Calculated properties

1. As₂Au₃K₃ [R-3m], neutral Au_As center, 32-atom cell, chemical potentials of the pure elements: PBEsol+D3(BJ) (remark: doubtful: it includes the strain energy of another functional's geometry) formation energy 1.78 eV
2. Bi₃La [I4/mmm], (100) surface plane, 4.7 Å thin film: LDA (VWN) (remark: doubtful: it includes the strain energy of another functional's geometry) surface energy 0.72 J/m²